First-principles data

* Y4Pt3Si in Pmm2: Eliashberg theory (on r2SCAN's linear response, with PBEsol's spin-orbit correction) λ⟨ω²⟩ (r2SCAN, with any SOC correction) 96 meV², logarithmic average phonon frequency ω_log in r2SCAN, including any spin-orbit correction 11.7 meV
* ordered ZnSe₀.₈S₀.₂ in I4̄, #82, (1 3 2) facet: r2SCAN+rVV10 surface formation energy 0.58 J/m²
* intermetallic RbIn in R3̄m, #166: r2SCAN+rVV10 net magnetization 0.00 μ_B/atom
* BaCoO2 in P3121: hybrid DFT (HSE06) calculated Eg^dir 2.61 eV
* LN-type ZnSnO₃: DFT (r2SCAN) r2SCAN phonon thermal conductivity in the a direction at 300 K from Boltzmann transport theory 7.49 W/(m·K), phonon thermal conductivity along b at 300 K from r²SCAN Boltzmann transport calculations 7.49 W/(m·K), phonon thermal conductivity along the c axis at 300 K from r2SCAN Boltzmann transport calculations 8.65 W/(m·K), phonon mean free path at 50% cumulative lattice thermal conductivity at 300 K (BTE, r2SCAN) 57.2 nm, isotropic average of the lattice thermal conductivity tensor at 300 K without isotopic disorder (phonon Boltzmann equation, r2SCAN meta-GGA) 7.98 W/(m·K), relative weight of four-phonon processes in the scattering of heat-conducting phonons at 300 K (r2SCAN Boltzmann transport) 13.0 %
* K2MgTe2 in Ibam, temperature: 300, mass of: K, mass: 234.0: Boltzmann equation in r2SCAN+rVV10, with K's mass set to 234 average lattice thermal conductivity at 300 K (BTE, r2SCAN) with the atomic mass of one element changed 0.59 W/(m·K), maximum directional κL at 300 K from the r2SCAN phonon Boltzmann transport equation with one element's mass modified 0.88 W/(m·K), lowest directional κL at 300 K (r2SCAN, phonon BTE, mass of one element altered) 0.40 W/(m·K), ratio of maximum to minimum directional lattice thermal conductivity at 300 K from the Boltzmann transport equation with r2SCAN and an altered atomic mass for one element 2.21, mean phonon thermal conductivity of the isotopically pure crystal at 300 K from the Boltzmann transport equation in r2SCAN, with the mass of one element altered 0.60 W/(m·K), average frequency-normalised phonon broadening at 300 K from Boltzmann transport in r2SCAN with a modified mass for one element 4.41 %
* intermetallic Ta₄W in I4/m, #87, species: O2: r2SCAN+rVV10 exothermicity of the O₂ uptake reaction 8.92 eV per molecule, gravimetric O₂ uptake in the first step 2.2 %
* Pr3Rh7Pd2 in R-3m, (10-14) surface: DFT (r2SCAN) work function 3.29 eV
* α-Na₂UO₄: a photodiode's simulation (drift-diffusion, with HSE06's gap and AMSET on r2SCAN's bands) bandwidth (BW) as a photodiode 0.11 GHz, bandwidth-efficiency product 0.11 GHz, photodiode saturation current density 7.1 A/cm², QE (λ = 248 nm) 100 %
* monazite-type BiPO₄ in P2₁/c, #14: DFT (r2SCAN) calculated Eg^dir 4.50 eV
* ordered SnSe₀.₅S₀.₅ in Pmn2₁, #31, temperature: 300: r2SCAN+rVV10 phonon thermal conductivity along the c axis at 300 K from r2SCAN Boltzmann transport calculations 1.48 W/(m·K)
* LaGaTe₂ (lanthanum gallium telluride) in Pmc2₁, #26: hybrid DFT (HSE06) calculated Eg 0.00 eV
* ordered ScMg₀.₇₅Zn₀.₂₅ in P4/mmm, #123: r2SCAN, with independent particles film extinction coefficient at 193 nm 2.40, refractive index n of the film at 193 nm 0.82, thickness for OD 3 at 193 nm 47 nm
* intermetallic Pt₂InBi in P6̄m2, #187: r2SCAN, harmonic r2SCAN frequency of the lowest optical mode at Γ (negative values denote imaginary frequencies) 80 cm⁻¹, r2SCAN wavenumber of the highest optical mode at Γ excluding the non-analytical term 171 cm⁻¹, ω_min at cell-doubling q-points (r2SCAN, negative if imaginary) 42 cm⁻¹, wavenumber of the largest imaginary mode at the r²SCAN level (written as negative, 0 if absent) 0 cm⁻¹, maximum phonon frequency (r2SCAN) 183 cm⁻¹, average phonon frequency ⟨ω⟩ calculated with r2SCAN 102 cm⁻¹
* NaCa₂OsO₆ (sodium calcium osmium oxide) in P2₁/c, #14: DFT (r2SCAN) shear modulus 50 GPa, Young's modulus (Y) 128 GPa
* BiRhTe in P213: hybrid DFT (HSE06) calculated Eg^dir 0.62 eV, calculated SOC-corrected band gap 0.28 eV
* ScIn₃S₆ (scandium indium sulfide) in I4₁/amd, #141: DFT (r2SCAN) formation energy from the elements -1.10 eV atom⁻¹
* Sr₂BiScO₆ (strontium bismuth scandium oxide) in P2₁/c, #14: strained cells' levels (r2SCAN, without spin-orbit coupling) electron deformation potential 4.6 eV
* ordered In₀.₅Al₀.₅O in Pna2₁, #33: G₀W₀@r2SCAN (with r2SCAN's spin-orbit coupling added) calculated spin-orbit-corrected G0W0 minimum direct gap 3.36 eV, calculated ΔEg (direct minus fundamental, SOC-corrected G0W0) 0.54 eV
* OsSbTe in P2₁/c, #14: r2SCAN's bands fitted to HSE06's (with spin-orbit coupling) HSE06+SOC band gap of the bands used 1.37 eV
* Ba4P2O in P21/c: DFT (r2SCAN) shear modulus 20 GPa, Young's modulus (Y) 52 GPa
* MgHg2CdTe4 in I-42m: hybrid DFT (HSE06) calculated Eg^dir 1.06 eV, density 6.23 g cm⁻³, E_hull (compound itself excluded from the hull) 8 meV atom⁻¹
* Ta₂B (tantalum boride) in I4/mcm, #140, (3 1 2) facet: DFT (r2SCAN) surface formation energy 3.39 J/m²
* ErVO3 in Pnma: r2SCAN+U, with HSE06's ε∞ maximum phonon frequency ω_max at Γ (with NAC) 745 cm⁻¹